Calculations on a complex of a Ca substitutional on Hf and interstitial F in monoclinic hafnium(IV) oxide with r2SCAN (remark: Ca_Hf–F_i(-1) can rearrange into a lower defect; the host may rearrange around Ca_Hf–F_i(-1); Ca_Hf–F_i can rearrange into a lower defect) yield a metastable transition level ε(-/2-) measured from the VBM of 1.34 eV.